Calculated properties

According to r2SCAN, CuAu-ordered GaAlN2 in P-4m2 has a specific heat capacity at 300 K of 0.525 J/g·K. At the r²SCAN+rVV10 level, In4AsP3 in P-43m shows a specific heat capacity at 300 K of 0.292 J/g·K. According to r²SCAN+rVV10, chalcopyrite AlInAs2 has a specific heat capacity at 300 K of 0.314 J/g·K. According to r2SCAN, In2Cu2O5 in Pna21 has a specific heat capacity at 300 K of 0.414 J/g·K.